Within r2SCAN, Mg3Pt12Si (space group P4/mmm) is found to have a mean Bader charge (Mg) of 1.66 e, a mean Bader charge (Pt) of -0.50 e and a mean Bader charge (Si) of 1.01 e.
Within r2SCAN, VCoRhZn (space group F-43m) is found to have a mean Bader charge (V) of 1.15 e, a mean Bader charge (Co) of -0.24 e, a mean Bader charge (Rh) of -1.09 e and a mean Bader charge (Zn) of 0.17 e.
CoFeP₂Y (space group I-4m2) was studied in r2SCAN, where its mean Bader charge (Y) equals 1.72 e, its mean Bader charge (Fe) equals 0.17 e, its mean Bader charge (Co) equals -0.08 e and its mean Bader charge (P) equals -0.90 e.
C₁₆H₁₈N₂O₃ (space group P2₁) was studied in r2SCAN+rVV10, where its mean Bader charge (C) equals 0.24 e, its mean Bader charge (H) equals 0.13 e, its mean Bader charge (O) equals -1.21 e and its mean Bader charge (N) equals -1.32 e.
Within r2SCAN, Rb2TlGa3F12 (space group R-3m) is found to have a mean Bader charge (Rb) of 0.94 e, a mean Bader charge (Tl) of 0.90 e, a mean Bader charge (Ga) of 2.20 e and a mean Bader charge (F) of -0.78 e.
Within r2SCAN+rVV10, H₂IKSe (space group Pmma) is found to have a mean Bader charge (K) of 0.84 e, a mean Bader charge (H) of -0.04 e, a mean Bader charge (Se) of 0.00 e and a mean Bader charge (I) of -0.76 e.
Within r2SCAN, O₇Rh₂Sr₃ (space group I4/mmm) is found to have a mean Bader charge (Sr) of 1.62 e, a mean Bader charge (Rh) of 1.64 e and a mean Bader charge (O) of -1.16 e.
Dy₂InNi₂ (space group Cmmm) was studied in r2SCAN, where its mean Bader charge (Dy) equals 1.44 e, its mean Bader charge (Ni) equals -1.01 e and its mean Bader charge (In) equals -0.85 e.
Within r2SCAN, NbTi₅Zn₆ (space group Immm) is found to have a mean Bader charge (Ti) of 1.04 e, a mean Bader charge (Nb) of 0.30 e and a mean Bader charge (Zn) of -0.92 e.
Within r2SCAN, MgZr12Al3 (space group P4/mmm) is found to have a mean Bader charge (Mg) of 1.42 e, a mean Bader charge (Zr) of 0.20 e and a mean Bader charge (Al) of -1.27 e.
Within r2SCAN, Al₂S₃ (space group Cc) is found to have a mean Bader charge (Al) of 2.34 e and a mean Bader charge (S) of -1.56 e.
Within r2SCAN, GeNiRuZn (space group Pmmm) is found to have a mean Bader charge (Ni) of -0.15 e, a mean Bader charge (Ru) of -0.48 e, a mean Bader charge (Zn) of 0.43 e and a mean Bader charge (Ge) of 0.20 e.